TiGe2 in Fddd, glide on (001) with slip vector 1/2[1-10], spacing of the two atomic layers either side of the cut: 2.19 Å, lattice constants in the order b < a < c by PBEsol on r²SCAN geometries (remark: not checked against measurements) -> unstable stacking fault energy γ_usf with relaxation only normal to the slip plane 1210 mJ/m²
Cu in Fm-3m, Sb on a lattice site (SbCu) by PBEsol (remark: this method missed its lab check) -> defect relaxation volume 11.1 Å^3, biaxial strain coefficient of the formation energy, (111) plane, tensile strain positive -148 meV/%, dE_f/dε (uniaxial stress ∥ [100], tensile ε > 0) -20 meV/%
cluster of 5 Co atoms on a WS2 monolayer, lowest-energy structure lying parallel to the surface by r²SCAN+rVV10 (remark: the flat form isn't level) -> minimum intra-cluster Co-Co bond length 2.27 angstrom, minimum distance to surface S atoms 2.06 angstrom, cluster net charge from Bader analysis 1.09 e, net spin magnetization of the cluster by Hirshfeld partitioning 9.1 μB, cluster–support adhesion energy, E_adh (gas-phase cluster fixed in the adsorbed geometry as reference, positive for binding) 3.84 eV
gas-phase reaction WCl4 + SiH4 → WHCl3 + SiH3Cl by ωB97M-V//PBE0-D3(BJ) (remark: not checked against measurements; oxidative addition wasn't searched) -> one-step activation enthalpy at 298 K relative to the separated reactants 77.1 kJ/mol, apparent Gibbs free energy barrier of the single step at 298 K and 1 bar, relative to infinitely separated reactants 117 kJ/mol, apparent Gibbs free energy barrier of the single step at 500 K and 1 bar, relative to infinitely separated reactants 144 kJ/mol, apparent Gibbs free energy barrier of the single step at 700 K and 1 bar, relative to infinitely separated reactants 170 kJ/mol
CH3N(C)CH2CHCH2* on Ni(111) by rev-vdW-DF2 (remark: this method missed its lab check) -> formation energy relative to CH4(g), NH3(g) and H2(g) 4.35 eV
gas-phase reaction Nb(OtBu)5 + H2O → Nb(OH)(OtBu)4 + tBuOH by ωB97M-V//PBE0-D3(BJ) (remark: not checked against measurements) -> 298 K reaction enthalpy 4.1 kJ/mol, Gibbs free energy of reaction at 298 K and 1 bar -8 kJ/mol, Gibbs free energy of reaction at 500 K and 1 bar -18 kJ/mol, Gibbs free energy of reaction at 700 K and 1 bar -29 kJ/mol
the gas-phase dissociative ionization e⁻ + In(SiCl3)Cl2 → InCl2 + SiCl3⁺ + 2 e⁻ by B2GP-PLYP-D3(BJ)//ωB97X-D3(BJ) (remark: not checked against measurements) -> thermochemical threshold at 0 K 10.38 eV
polar Pca2_1 Hf0.5Zr0.5O2(001) slab between the (110) faces of two tungsten electrodes shorted together, 8 cation layers thick, ordered alloy, bcc W strained to match the film, abrupt single-domain model, polarization referenced to cubic fluorite, top interface with all outermost cations replaced by Y and 1/2 O removed per outermost cation, polarization pointing toward that interface by r²SCAN+rVV10 (remark: not checked against measurements) -> out-of-plane polarisation at the film centre normalised to the bulk value 91 %
α-quartz GeO2, oxygen divacancy (VO–VO), charge +1, spin 1/2, about C1 symmetry, nucleus: O with 2 Ge at 1.73 to 1.77 Å, 3.55 Å from the atom with the most spin by PBEsol on HSE06 geometries (remark: this charge is never the stable one) -> isotropic hyperfine interaction with the oxygen-17 nucleus -20.2 MHz, anisotropic ¹⁷O hyperfine coupling constant b (A∥ = a + 2b) -4.20 MHz, ¹⁷O nuclear quadrupole coupling e²Qq/h -7.60 MHz, Voronoi spin population of the atom 0.026 electrons
t-phase HfO2 (space group P42/nmc) with 6.25 cation% La and 6.25 cation% Ta, lattice-matched to the polar phase's (001) plane under -2% biaxial strain, own minimum-energy orientation, cation disorder from a single Hf28La2Ta2O64 SQS by r²SCAN+rVV10 (remark: not checked against measurements; the tetragonal cell is distorted, and is tetragonal only on average) -> tr(ε∞)/3 4.72
interstitial-type H defect near the boundary of non-crystalline Al2O3 on non-crystalline InGa3Zn2O8, z = 4.0 Å into a-InGa3Zn2O8 (z = 0 at interface 1), nearest bonded atoms 1 O at q = +1, 1 Ga and 1 Zn at q = -1 by HSE06 (remark: one site in one model; this method missed its lab check) -> isotropic O-17 hyperfine coupling constant of the atom with the largest spin density, charge state 0 -52.2 MHz
monoclinic Hf0.5Zr0.5O2 of space group P21/c doped with Ga (6.25% of cation sites) and Sc (6.25% of cation sites), compensated by vacancies on 3.12% of O sites, zero stress, one Hf14Zr14Ga2Sc2O62 special quasirandom structure (SQS) by r²SCAN+rVV10 -> density ρ 7.563 g/cm³, effective polar phonon frequency 344 1/cm
the gas-phase dissociation ReO3(NH2)⁺ → ReO3 + NH2⁺ by ωB97M-V//ωB97X-D3(BJ) (remark: not checked against measurements) -> reaction energy for dissociation at 0 K 4.16 eV
w-GaN:Sc with Sc at 16.7% of cation sites, filling adjacent (0001) cation layers successively, unstrained single-domain Ga40Sc8N48 supercell by HSE06 (remark: not checked against measurements) -> e33 0.84 C/m², e31 -0.38 C/m², e15 -0.33 C/m², e31,eff of a substrate-clamped thin film -0.64 C/m²
parallel-plate capacitor of wurtzite-type ZnO(0001) with both Rh(111) plates grounded, single-domain film of 8 cation layers, abrupt interfaces, fcc-Rh coherently strained to the film by PBEsol on r²SCAN+rVV10 geometries (remark: the same calculation in HSE06 missed its lab check; carriers spilled into the film in r2SCAN+rVV10, so barriers and fields reflect a pinned band edge, not the interface) -> electron injection barrier at the electrode from which the polarization points away -0.61 eV, n-type Schottky barrier with polarisation pointing towards the interface 0.05 eV, hole injection barrier at the electrode from which the polarization points away 1.31 eV, EF − EV at the interface that the polarisation points towards 0.66 eV
interstitial H near the interface of pseudomorphic Si on Si0.75Ge0.25(001), depth 1.3 Å in Si (interface 1), bonded to 2 Si in charge state +1 and to 1 Si in charge state -1 by TASK (remark: one site in one model; a metastable level in HSE06; the same calculation in HSE06 missed its lab check) -> +1/0 CTL relative to the Si0.75Ge0.25 VBM 0.53 eV, 0/-1 CTL relative to the Si0.75Ge0.25 VBM 0.42 eV
gaseous LaCl3(NCMe)⁺, doublet, cation of: (acetonitrile)trichlorolanthanum by ωB97X-D3(BJ) -> maximum bond angle θ(Cl-La-N) 120 degrees
gaseous SiF(OMe)3⁺, doublet, cation of: fluorotrimethoxysilane by ωB97X-D3(BJ) -> ∠(O–Si–O)_max 118 degrees
SF6 on defective single-layer MoS2 (unsupported), with 1 in 16 S sites of the top S layer vacant, molecular adsorbate, areal density 0.72 nm⁻² by r²SCAN+rVV10 -> minimum nonbonded F(ads)···Mo(surf) distance 3.73 angstrom, maximum change in S–F bond length upon adsorption 0.006 angstrom
anatase TiO2, Al interstitial defect (Al_i), chemical potentials referenced to the elemental phases by r²SCAN with HSE06 band edges (remark: a lower state may be missing; not checked against measurements) -> defect formation energy with EF halfway between the VBM and CBM -6.94 eV, equilibrium charge state for a mid-gap Fermi level 3 e
hexafluoroacetylacetone (enol) adsorbed on α-cristobalite SiO2(101) with 4.9 Si-CH3 per nm², molecular adsorbate, areal density 0.61 nm⁻² by r²SCAN+rVV10 -> minimum nonbonded H(ads)···O(surf) distance 2.41 angstrom
clean (100) surface of TiN, full inhibitor layer of methanesulfonic acid (bound by MeSO3H → CH3SO3* + ½ H2), in-plane cell area 1.78 nm², areal density of 5.6 molecules/nm² by rev-vdW-DF2//r²SCAN+rVV10 (remark: r2SCAN+rVV10 missed its lab check on layers' densities and losses) -> mean reaction energy, ΔE_rxn, per molecule -2.56 eV, reaction energy of putting back the most weakly held molecule -2.42 eV
wet chemical oxidation of the Si-Si bond of Si(SiH3)2(OH)-SiH3 (Si cluster model) with aqueous H2O2, 2 additional explicit water molecules, 1 M etchant, single-step oxidation, alternative to the lowest pathway found by ωB97M-V/C-PCM//B3LYP-D4 (remark: this method missed its lab check) -> ΔG‡(25 °C, largest rise from reactants or any earlier minimum) 119.2 kJ/mol
gas-phase dissociation ZrF(NMe2) → ZrF + NMe2 by r²SCAN-D4//ωB97X-D3(BJ) (remark: not checked against measurements; a ground state's spin is unsure) -> bond dissociation energy D_0 3.85 eV
amorphous HfO2 with 6.7 OH per 100 Å² of surface, reaction O-H* + Ru(EtCp)2 → O-Ru(EtCp)* + EtCpH (Ru(EtCp)2 = bis(ethylcyclopentadienyl)ruthenium) at a full inhibitor layer of bis(dimethylamino)dimethylsilane (bound by SiMe2(NMe2)2 + H* → SiC4H12N* + C2H7N; 1.7 per nm²), 1.19 nm² of surface per supercell by r²SCAN+rVV10 (remark: not checked against measurements; a surface atom is drawn up, over an unknown barrier; one patch of a glass that a learned potential made; the separated products may be too high) -> reaction energy including product desorption, relative to the separated reactants 3.40 eV
zinc-blende AlAs in F-43m, Ga on Al's site by HSE06 -> sole stable charge state 0.00 e
zinc-blende SiC, substitutional Ca on the Si site (CaSi), defect charge +1, spin moment 3 μB, phonon-electron scattering not included by PBEsol (partly with r²SCAN force constants) + T-matrix and Boltzmann transport (remark: the same calculation in r2SCAN missed its lab check on dopants that give free carriers; the defect's scattering is probably a little low; leaves out scattering by the defect's spin or reorientation; may not be converged in the phonon mesh; from a small supercell, whose images affect the defect strongly) -> lattice contribution to the thermal conductivity at 300 K with 1 × 10¹⁷ defects per cm³ 478 W/(m K), phononic thermal conductivity at 300 K with 1 × 10¹⁸ defects per cubic centimeter 450 W/(m K), lattice thermal conductivity κl (300 K, 1e19 defects/cm³) 354 W/(m K), lattice contribution to the thermal conductivity at 300 K with 1 × 10²⁰ defects per cm³ 177 W/(m K)
S substituting for Si at the coincidence interface of tetragonal MoSi2(110) with Si-terminated 3C-SiC(111), A = 0.71 nm² per solute, coincidence lattice of 4:9 surface meshes, azimuthal rotation 0.1°, SiC strained by -2% and -2.3% by r2SCAN (remark: not checked against measurements; an idealized interface, with no sites tried inside the SiC) -> ΔE_seg for the lowest-energy segregation site, bulk MoSi2 substitutional reference (negative = attractive) -2.18 eV
polar orthorhombic (Pca21) ZrO2 with Al on 18.8% of the cation sites and compensating vacancies on 4.69% of the O sites, stress-free, one quasi-random Zr26Al6O61 cell by PBEsol (remark: not checked against measurements; the polar phase is strongly distorted) -> cell length a 5.208 angstrom, lattice constant b 4.986 angstrom, cell length c 5.048 angstrom
ZnO (space group P63mc) doped with 1.2×10²¹ cm⁻³ Hf (2.78% of the Zn sublattice), periodic charge-neutral doping, pristine r2SCAN lattice constants, SOC not included by r2SCAN (remark: the same calculation in HSE06 missed its lab check) -> calculated doping-induced change in the separation of the host-like conduction and valence band edges -0.061 eV
a Si dangling bond (backed by two Si and one O) near the interface of HfO2 on Si(001), 0.4 Å into the Si from interface 1, the upper (001) face of Si against HfO2, total charge 0, reaction: Si• + HF → Si-F + H by r2SCAN (remark: one path at one site in one model; the released atom ends up bonded, not free; an end point may not be fully relaxed; the reactants have a lower arrangement; not checked against measurements) -> energy of the final state relative to the initial state -1.11 eV
cubic Y2O3, O vacancy (VO), charge -1, spin 1/2, about C1 symmetry, nucleus: Y with 6 O at 2.25 to 2.34 Å, 3.85 Å from the atom with the most spin by DD-PBE0 on HSE06 geometries (remark: hardly checked against measurements for such a metal; the orbital term is left out, and may be large; the isotropic part lacks core polarization) -> isotropic part of the ⁸⁹Y hyperfine tensor -11.7 MHz, A_dip(⁸⁹Y) (A∥ = A_iso + 2A_dip) -0.81 MHz